| formula | method | remark | log10 k_des (s⁻¹) at 200 °C | log10 k_des (s⁻¹) at 300 °C | log10 k_des (s⁻¹) at 400 °C |
|---|---|---|---|---|---|
| CH2CCH2/Mo(111) | detailed balance with unit sticking on optB88-vdW//rev-vdW-DF2 | the same calculation in rev-vdW-DF2 missed its lab check on binding energies | -9.6 | -4.9 | -1.7 |